DFT results

* MnB<sub>2</sub>SiO<sub>6</sub> (R-3): PET-OMat-S (machine-learned potential) lowest optical phonon at the zone centre (negative if imaginary) 176.2 cm⁻¹
* Ga<sub>3</sub>CoSc<sub>3</sub>Ge<sub>2</sub> (P-62m), ε_[1-100] = +1.5%, uniaxial: PET-MAD-S 1.6 (machine-learned potential) volume 17 Å³ per atom
* VMoTiO<sub>6</sub> (P-31c): MACE-MPA-0 (machine-learned potential) shear modulus (Hill average) 61.07 GPa, Young's modulus (Hill average) 165.2 GPa, elastic constant C11 275.5 GPa, elastic constant C12 181.9 GPa, elastic constant C13 136.6 GPa, elastic constant C33 239.0 GPa
* Co<sub>2</sub>FeTi<sub>2</sub> (Immm), ε_[001] = -1%, uniaxial: EAM (force field) energy relative to the unstrained cell 0.627 meV/atom, uniaxial stress, positive in tension -1.407 GPa
* SnCs<sub>2</sub>Cl<sub>5</sub>Br (I4mm): DFT (LDA) calculated band gap 2.0 eV
* Pt<sub>2</sub>Se<sub>3</sub> (R-3m): r2SCAN+rVV10 volume 20 Å³ per atom
* stannite copper cadmium germanium selenide, ε_[110] = -2.4%, uniaxial: MACE-MPA-0 (machine-learned potential) energy relative to the unstrained cell 2.652 meV/atom, uniaxial stress, positive in tension -1.463 GPa
* Ir<sub>7</sub>Mo (P-6m2), constrained to the MoCo<sub>7</sub> lattice: DFT-r2SCAN bulk modulus 1079 GPa
* Sn<sub>2</sub>CuPd<sub>2</sub>Au (P3m1), ε_[1-100] = +0.5%, uniaxial: HSE12 volume 17 Å³ per atom
* VMgO<sub>2</sub> (C2/m): DFT-r2SCAN mean electron mass 1.20 electron masses
* Eu<sub>2</sub>H<sub>3</sub>Cl (P-3m1), (0001)-plane biaxial strain: +2.4%, cell clamped out of plane: DFT-r2SCAN calculated band gap 0.4 eV
* PbGe<sub>3</sub>O<sub>8</sub> (C2/m), ε_[010] = -1.6%, uniaxial: DFT-PBEsol volume 10 Å³ per atom